DFT results

Formula, Case, Theory, Remark, "Energy of the transition state less that on the clean surface, both relative to the gas [eV]"
reaction Ru(C2H5)Cp(CO)2* → Ru(C2H4)Cp(CO)2* + H* on Ru(10-15) precovered with 8.9 O per nm², 1.69 nm² cell, optB88-vdW//rev-vdW-DF2, "the same calculation in rev-vdW-DF2 missed its lab check on clean surfaces' barriers; the layer has a lower arrangement that the search missed; the layer rearranges into a higher form than its reference, and a lower one may exist; the search may have missed a lower arrangement of the layer; it binds differently on the clean surface; further bonds break past the saddle", 1.56